First-principles data

1. BaAu2SnS4 (I222): r2SCAN+rVV10 highest principal lattice thermal conductivity (LTC) at 300 K from an r2SCAN phonon BTE calculation 1.69 W/(m·K)
2. Ra2Si (Pnma): r²SCAN highest principal lattice thermal conductivity (LTC) at 300 K from an r2SCAN phonon BTE calculation 0.85 W/(m·K)
3. rhombohedral cadmium metastannate: r²SCAN highest principal lattice thermal conductivity (LTC) at 300 K from an r2SCAN phonon BTE calculation 9.27 W/(m·K), r2SCAN isotope effect P = (κ_pure − κ_nat)/κ_nat on the lattice thermal conductivity at 300 K 1.44 %
4. orthorhombic zinc germanium nitride (Pna21): r²SCAN highest principal lattice thermal conductivity (LTC) at 300 K from an r2SCAN phonon BTE calculation 66.30 W/(m·K)
5. chalcopyrite zinc silicon arsenide (I-42d): r2SCAN+rVV10 highest principal lattice thermal conductivity (LTC) at 300 K from an r2SCAN phonon BTE calculation 23.69 W/(m·K)
6. SmZnAsO (P4/nmm): r²SCAN highest principal lattice thermal conductivity (LTC) at 300 K from an r2SCAN phonon BTE calculation 7.73 W/(m·K)
7. LiGe3SbTe5 (R3m): r²SCAN highest principal lattice thermal conductivity (LTC) at 300 K from an r2SCAN phonon BTE calculation 1.11 W/(m·K)
8. CaMgF4 (C2/c): r²SCAN highest principal lattice thermal conductivity (LTC) at 300 K from an r2SCAN phonon BTE calculation 4.94 W/(m·K)
9. CuAu-ordered CuGaS2 (P-4m2): r²SCAN highest principal lattice thermal conductivity (LTC) at 300 K from an r2SCAN phonon BTE calculation 13.32 W/(m·K)
10. CdAsP (C2): r2SCAN+rVV10 highest principal lattice thermal conductivity (LTC) at 300 K from an r2SCAN phonon BTE calculation 5.43 W/(m·K)
11. MgCd2Te3 (Imm2), temperature: 300, grain: 20: r2SCAN+rVV10 highest principal lattice thermal conductivity (LTC) at 300 K from an r2SCAN phonon BTE calculation 4.61 W/(m·K), r2SCAN-BTE orientationally averaged lattice thermal conductivity at 300 K in the isotopically pure limit 4.31 W/(m·K), τ_4ph⁻¹/τ_tot⁻¹ for heat-carrying modes (r2SCAN-BTE, T = 300 K) 26.2 %, phonon mean free path at 50% cumulative lattice thermal conductivity at 300 K (BTE, r2SCAN) 163.8 nm, κ_lat along the a axis at 300 K from the phonon Boltzmann equation in r2SCAN 4.61 W/(m·K), lattice thermal conductivity along the b axis at 300 K (BTE, r2SCAN) 3.98 W/(m·K)
12. CaCd7O8 (P-6m2): r²SCAN highest principal lattice thermal conductivity (LTC) at 300 K from an r2SCAN phonon BTE calculation 17.93 W/(m·K)
13. defect chalcopyrite mercury gallium telluride (I-4), temperature: 300: r²SCAN highest principal lattice thermal conductivity (LTC) at 300 K from an r2SCAN phonon BTE calculation 1.93 W/(m·K), r2SCAN-BTE orientationally averaged lattice thermal conductivity at 300 K in the isotopically pure limit 1.93 W/(m·K), τ_4ph⁻¹/τ_tot⁻¹ for heat-carrying modes (r2SCAN-BTE, T = 300 K) 14.0 %, phonon mean free path at 50% cumulative lattice thermal conductivity at 300 K (BTE, r2SCAN) 87.3 nm, κ_lat along the a axis at 300 K from the phonon Boltzmann equation in r2SCAN 1.93 W/(m·K), lattice thermal conductivity along the b axis at 300 K (BTE, r2SCAN) 1.93 W/(m·K)
14. CuAlSiSe4 (I-4): r2SCAN+rVV10 highest principal lattice thermal conductivity (LTC) at 300 K from an r2SCAN phonon BTE calculation 8.07 W/(m·K)
15. Mg2VO3 (I4/mmm), temperature: 300: r²SCAN (remark: without scattering by spins) highest principal lattice thermal conductivity (LTC) at 300 K from an r2SCAN phonon BTE calculation 38.84 W/(m·K), r2SCAN-BTE orientationally averaged lattice thermal conductivity at 300 K in the isotopically pure limit 34.83 W/(m·K), κ_lat along the a axis at 300 K from the phonon Boltzmann equation in r2SCAN 38.84 W/(m·K), lattice thermal conductivity along the b axis at 300 K (BTE, r2SCAN) 38.84 W/(m·K), lattice thermal conductivity along [001] at 300 K obtained by solving the BTE with r2SCAN force constants 22.78 W/(m·K)
16. La3GaSe6 (Cmc21): r²SCAN highest principal lattice thermal conductivity (LTC) at 300 K from an r2SCAN phonon BTE calculation 2.16 W/(m·K)